First-principles data

| Compound | Space group | Functional | ΔE(VB1–VB2) [eV] |
|---|---|---|---|
| strontium lead selenide (Sr₂PbSe₃) | Immm | r2SCAN+rVV10 | 0.65 |
| C₁₂H₁₅N₅O₃ | P1̄ | r2SCAN+rVV10 | 0.12 |
| CsGeBrF₂ | P2₁/m | r2SCAN+rVV10 | 0.00 |
| delta-GeS₂ | - | r2SCAN+rVV10 | 0.00 |
| Ir(SH)Se | P3m1 | r2SCAN+rVV10 | 0.28 |
| Na₄P₂Se₆ | C2/m | r2SCAN+rVV10 | 0.24 |
| calcium gold nitride (Ca₅Au₂N₄) | P4/ncc | r2SCAN | 0.00 |
| KZn₄AsP₂ | R3̄m | r2SCAN | 0.00 |
| ordered Ba₀.₅Sr₀.₅O₂ | C2/m | r2SCAN | 0.03 |
| rubidium lithium silver chloride (RbLiAg₂Cl₄) | I222 | r2SCAN+rVV10 | 1.48 |
| potassium cadmium phosphide (K₄CdP₂) | R3̄m | r2SCAN+rVV10 | 0.00 |
| SrLuIO₆ | P3̄1c | r2SCAN | 0.00 |
| AgZnGaTe3 | Cm | r2SCAN+rVV10 | 0.36 |
| calcium bismuth vanadium oxide (CaBiVO₅) | P1̄ | r2SCAN | 0.54 |
| sodium platinum arsenide (Na₆PtAs₂) | R3̄m | r2SCAN | 0.00 |
| aluminum iridium fluoride (AlIrF₆) | R3̄ | r2SCAN | 0.00 |
| potassium lanthanum niobium oxide (KLa₂NbO₆) | C2/m | r2SCAN | 0.01 |
| lead gold sulfide (PbAu₂S₄) | I4₁/a | r2SCAN | 0.23 |
| Li2CaAt4 | C2/m | r2SCAN+rVV10 | 0.06 |
| lithium magnesium vanadium oxide (LiMg₄V₃O₁₂) | I4̄2d | r2SCAN | 0.00 |
| Li₃GaGeO₅ | Pna2₁ | r2SCAN | 0.00 |
| cesium sodium lithium fluoride (CsNa₂LiF₄) | Cmcm | r2SCAN | 0.02 |
| thallium indium thorium chloride (TlInThCl₆) | P3̄1c | r2SCAN+rVV10 | 0.00 |
| lanthanum indium telluride (LaInTe₂) | R3̄m | r2SCAN+rVV10 | 1.50 |